DFT results

[r2SCAN+SOC] LaRh4In6 (I-42m), (001) surface, 14.9 Å film (remark: doubtful: it includes the strain energy of another functional's geometry): surface energy = 1.2 J/m2